DFT results

Within PET-OMat-S (machine-learned potential), Ti₃NbSi₂Ge₂ (space group Pmmm, no. 47) (at a pressure of 7.5 GPa) is found to have a cell volume per atom of 14.9 Å3/atom. Within DFT (PBEsol), CrWO₆ (space group P4/mmm, no. 123) is found to have a volumetric mass density of 5.412 g/cm^3, an average nearest-neighbor distance of 1.832 Å, an a-axis lattice constant of 3.719 Å, a lattice parameter c of 7.360 Å and a ⟨dNN⟩ (Cr site, 6-fold coordination) of 1.835 Å. Within DFT (PBE), BaPbSn2O6 (space group Amm2) (remark: without LO-TO splitting) is found to have a maximum zone-center phonon frequency (no LO-TO splitting) of 651 cm⁻¹. A nanosheet of Sb₂Se₃ was studied in PBE+D3(BJ), where its ionization energy equals 5.56 eV. GeHf5N8 (space group Pm) was studied in DFT (PBE) (remark: without LO-TO splitting), where its maximum zone-center phonon frequency (no LO-TO splitting) equals 852 cm⁻¹. Within DFT-LDA, Sc₂YN₃ (space group C2/c, no. 15) (remark: doubtful: it includes the strain energy of another functional's geometry) is found to have a heat of formation of -2.43 eV per atom. WNbCN (space group Pmm2, no. 25) was studied in SevenNet-l3i5 (machine-learned potential), where its cell volume per atom equals 10.8 Å3/atom. Within GFN1-xTB (tight binding), W₂SSe₃ (space group P3m1, no. 156) (uniaxial [11̄00] strain of -1.5%) (remark: doubtful) is found to have an effective mass of electrons of 0.58 m_e.